{"formula": "Ta2MoN3", "sg": "P-6m2", "case": "at 4 GPa", "xc": "DFT-PBE", "remark": "doubtful: the average over energy may be far from the value at the Fermi level itself, and can even change the other way", "density of states within about 0.2 eV of the Fermi energy [states/eV per atom]": 0.370}
{"formula": "rhombohedral Al4P3As", "sg": "R-3m", "xc": "RPBE", "density of states within about 0.2 eV of the Fermi energy [states/eV per atom]": 0.289}
{"formula": "hexagonal TaSnS2", "sg": "P63/mmc", "xc": "TPSS", "density of states within about 0.2 eV of the Fermi energy [states/eV per atom]": 0.344}
{"formula": "hexagonal Ag4SrCS", "sg": "P-6m2", "case": "keeping the Na4SrCS lattice", "xc": "DFT-PBE", "density of states within about 0.2 eV of the Fermi energy [states/eV per atom]": 0.338}
{"formula": "orthorhombic HfZrNb3CN4", "sg": "Imm2", "case": "-1% biaxial strain parallel to (001)", "xc": "DFT (LDA)", "density of states within about 0.2 eV of the Fermi energy [states/eV per atom]": 0.408}
{"formula": "tetragonal Cu2TlSe2", "sg": "I4/mmm", "case": "keeping the Cu2TlTe2 lattice", "xc": "DFT-r2SCAN", "density of states within about 0.2 eV of the Fermi energy [states/eV per atom]": 0.518}
{"formula": "TaPbPCl", "case": "atomically thin sheet", "xc": "DFT-PBE", "density of states within about 0.2 eV of the Fermi energy [states/eV per atom]": 0.314}
{"formula": "tetragonal NiMo2", "sg": "I4/mmm", "case": "keeping the TiMo2 lattice", "xc": "DFT-PBE", "density of states within about 0.2 eV of the Fermi energy [states/eV per atom]": 1.598}
{"formula": "rock-salt TiN", "sg": "Fm-3m", "case": "-2% biaxial strain in the (001) plane", "xc": "DFT-PBE", "density of states within about 0.2 eV of the Fermi energy [states/eV per atom]": 0.407, "average vF [10⁵ m/s]": 7.224, "strain-induced change in total energy [meV per atom]": 18.76, "average in-plane stress (σxx + σyy)/2 (tensile > 0) [GPa]": -15.20}
{"formula": "monoclinic AlVAs2I2", "sg": "Cm", "case": "uniaxial strain ε = -4.5% along [010]", "xc": "PBE+D3(BJ)", "density of states within about 0.2 eV of the Fermi energy [states/eV per atom]": 0.439, "spin polarisation of the electronic states near the Fermi level [%]": 8.65, "largest on-site spin moment [μB]": 0.725, "strain-induced change in total energy [meV per atom]": 14.01, "longitudinal stress in uniaxial tension (+) or compression (−) [GPa]": -3.566}
{"formula": "Sn5C4Ge", "sg": "R3m", "xc": "DFT (LDA)", "density of states within about 0.2 eV of the Fermi energy [states/eV per atom]": 0.319}
{"formula": "orthorhombic TiTaO4", "sg": "Cmmm", "case": "uniaxial strain ε = -2% along [010]", "xc": "DFT-PBE", "density of states within about 0.2 eV of the Fermi energy [states/eV per atom]": 0.531, "spin polarisation of the electronic states near the Fermi level [%]": 59.01, "largest on-site spin moment [μB]": 0.514, "strain-induced change in total energy [meV per atom]": 5.025, "longitudinal stress in uniaxial tension (+) or compression (−) [GPa]": -6.807}